Calculated properties

Formula; Space group; Method; Remark; E_f [eV/atom]
LaRhNi; Imma; BLYP; doubtful: it includes the strain energy of another functional's geometry; -0.5
monoclinic Nb₁₀GaGe; C2/m; vdW-DF2; -; -0.1
SrPbSe2; P4/mmm; LDA; -; -1.3
cubic ZrCu₄Ga; F-43m; SOGGA; -; -0.2
cubic HfOsIrAl; F-43m; PET-OMAD-S (machine-learned potential); -; -0.8
monoclinic Si₂Te₅; C2/m; PBEsol; doubtful: it relaxed to a cell whose proportions differ from the given one's by over 8%; 0.1
orthorhombic Zn₄SSe₂Te; Amm2; r²SCAN; -; -0.8
orthorhombic Cs₂PdTe₂; Immm; r²SCAN; -; -1.0
rhombohedral CaCdSe₂; R-3m; MS2; doubtful: it includes the strain energy of another functional's geometry; -1.3
triclinic MgGa₂S₃Se; P1; PBEsol; -; -0.9
cubic ZnHg₃Te₄; P-43m; WC; -; -0.2
tetragonal Pt₂CuSi; P4/mmm; rev-vdW-DF2; doubtful: it includes the strain energy of another functional's geometry; -0.3
Sn2Ge3SeTe4; R3m; optB86b-vdW; doubtful: it includes the strain energy of another functional's geometry; -0.2
cubic ScRhCuSi; F-43m; OFR2; -; -0.6
orthorhombic TiV₂Ga₃; Cmmm; HSE06; -; -0.4
monoclinic TaTi₃Si₂Ge₂; Pm; HSE06; doubtful: it includes the strain energy of another functional's geometry; -0.6
orthorhombic La₂NiGa₃; Pmm2; r²SCAN+rVV10; -; -0.6
KCu2NbS4; Ama2; PBEsol; -; -0.9
orthorhombic Zr₂TiCu₂In₃; Amm2; BLYP; doubtful: it includes the strain energy of another functional's geometry; -0.1
tetragonal NbSiSb; P4/nmm; MS1; -; -0.4
tetragonal Ta₃VMo₂; P4/mmm; optB88-vdW; -; -0.1
rhombohedral Be₂Mg₃Se₅; R3m; HSE06; -; -1.1
orthorhombic Ge₂CN₄; Aea2; PBEsol; -; 0.0
trigonal TaV₄CN₄; P3m1; PBEsol; -; -1.1
cubic Cs₂SrHgCl₆; Fm-3m; PET-MAD-S 1.6+D3(BJ) (machine-learned potential); -; -2.1
monoclinic Pb₄SeS₂Te; C2/m; PBEsol; -; -0.5
orthorhombic Nb₅Si; Cmmm; r²SCAN; -; -0.2
tetragonal Rb₂NaLiBr₄; P4mm; WC; -; -1.7
orthorhombic Cs₂NaAlBr₃F₃; Fmm2; vdW-DF-cx; doubtful: it includes the strain energy of another functional's geometry; -2.5
PdSn; P63/mmc; RPA@r²SCAN; -; -0.5
Au2Ni3AgIn2; C222; optB88-vdW; doubtful: it includes the strain energy of another functional's geometry; 0.0
YNi2GeAs; I4mm; PBEsol; -; -0.8